Calculated properties

HfRu2P2 [I4/mmm] by MS-PBEl => enthalpy of formation -0.78 eV per atom
VIrRh [P63/mmc] by GGA-PBEsol => mean atomic volume 13.5 Å³ per atom
InGa5As6 [P31m] by MACE-MPA-0 (machine-learned potential) => lowest zone-center optical phonon frequency (negative if imaginary) 54.65 cm⁻¹
PtNiO4 [C2/m] by r2SCAN+D3(BJ) => hole eff. mass (directional harmonic avg.) 1.283 mₑ